Simulation summary

PBEsol predicts that FeOsBi2I2 in P2/m has an a-axis lattice constant of 5.815 Å, a lattice parameter b of 3.795 Å, a c lattice constant of 6.484 Å, a ρ_calc of 10.69 g/cm³, a mean nearest-neighbour distance of 2.598 Å and a cell angle beta (conventional cell) of 94.64 °.
PBE gives ordered Ge0.875Sn0.125 in P3m1 ((0001)-plane biaxial strain: -3%) a strain perpendicular to the (0001) plane of 1.366 %.
PBE gives Cu3TaAs2I2 in Cm (remark: doubtful: it includes the strain energy of another functional's geometry) a formation energy of 0.0 eV per atom.
LAK gives WGeSi in Cmcm (+2% biaxial strain in the (010) plane, other dimensions held) (remark: doubtful) an electronic density of states near the Fermi level (within about 0.2 eV) of 0.094 states/eV per atom.